isolated Sb atom in bulk Cu at a temperature of 400 °C
functional: VASP (PBE)
binding energy between a solute atom and a vacancy: 0.511 eV
barrier height of the exchange jump: 0.443 eV
activation energy for solute diffusion: 1.40 eV
log₁₀ D_solute (cm²/s): -12.51

Ta in Cu at 550 °C and −0.8 GPa
functional: PBEsol
remark: positive pressure is hydrostatic tension
binding energy between a solute atom and a vacancy: 0.0523 eV
relaxation volume of the solute: 7.84 Å3
attempt frequency ν_0: 3.53 THz

copper containing trace niobium at 500 °C under an applied +0.9 GPa
functional: VASP (PBE)
remark: positive pressure is hydrostatic tension
binding energy between a solute atom and a vacancy: 0.103 eV
relaxation volume of the solute: 9.27 Å3
attempt frequency ν_0: 5.13 THz
log₁₀ D_solute (cm²/s): -12.71

isolated Tl atom in bulk Cu at a temperature of 200 °C
functional: PBEsol
binding energy between a solute atom and a vacancy: 0.407 eV
barrier height of the exchange jump: 0.295 eV
relaxation volume of the solute: 11.5 Å3

copper containing trace tin at 300 °C under an applied −0.8 GPa
functional: our DFT code (LDA)
remark: positive pressure is hydrostatic tension
binding energy between a solute atom and a vacancy: 0.461 eV
relaxation volume of the solute: 10.2 Å3
attempt frequency ν_0: 3.41 THz
log₁₀ D_solute (cm²/s): -18.10

Sb in Ag at 350 °C and +1 GPa
functional: PBEsol
remark: positive pressure is hydrostatic tension
binding energy between a solute atom and a vacancy: 0.217 eV
barrier height of the exchange jump: 0.499 eV